| Crystal | Symmetry | Theory | Result | measured |
|---|---|---|---|---|
| cubic gadolinium tungstate (Gd$_2$W$_3$O$_{12}$) | Ia$\bar{3}$d, cubic | HSE06 hybrid DFT | calculated smallest direct gap 6.24 eV; density 5.12 g cm⁻³; ΔE vs. competing phases 21 meV atom⁻¹ | Gd2W3O12 (C2/c): density = 7470 kg/m³, or 7.47 g/cm³ |
| monoclinic Tl$_2$VO$_3$ | P2$_1$/m, monoclinic | r2SCAN+U | calculated smallest direct gap 1.08 eV; calculated band gap in the presence of spin-orbit coupling 0.86 eV | - |